First-principles data

- LaYB6C6 (No. 160): DFT (PBEsol) crystallographic density Dx 4.476 g/cm³, average nearest-neighbour interatomic distance 1.665 Å, a 6.133 Å, unit-cell edge length c 12.46 Å, mean nearest-neighbour (NN) distance of lanthanum for a coordination number of 6 2.631 Å, mean nearest-neighbour (NN) distance of yttrium for a coordination number of 6 2.571 Å